| formula | space group | case | functional | result |
|---|---|---|---|---|
| W5Mo2 | Fmmm | +1.5% biaxial strain in the (001) plane | GGA-PBE | lattice constant a 3.226 Å; lattice constant b 4.561 Å; lattice constant c 31.11 Å; density 16.12 g/cm³; mean distance to the nearest neighbour 2.744 Å; shortest distance from Mo to its first shell of neighbours 2.740 Å |
| AgCu<sub>2</sub>Sn | Amm2 | +0.75% biaxial strain in the (100) plane | GGA-PBEsol | lattice constant a 4.331 Å; lattice constant b 5.702 Å; lattice constant c 10.03 Å; density 9.489 g/cm³; mean distance to the nearest neighbour 2.678 Å; shortest distance from Cu to its first shell of neighbours 2.611 Å |
| AuGaSeTe | R3m | +1% biaxial strain in the (0001) plane | GGA-PBEsol | lattice constant a 4.338 Å; lattice constant c 20.25 Å; density 7.144 g/cm³; mean distance to the nearest neighbour 2.508 Å; shortest distance from Te to its first shell of neighbours 2.739 Å; strain normal to the (0001) plane -0.694 % |
| ordered Sc<sub>0.125</sub>In<sub>0.875</sub>N | C2/m | -1% uniaxial strain along [001] | GGA-PBE | lattice constant a 21.74 Å; lattice constant b 3.329 Å; lattice constant c 5.681 Å; density 7.791 g/cm³; mean distance to the nearest neighbour 2.318 Å; shortest distance from N to its first shell of neighbours 2.292 Å |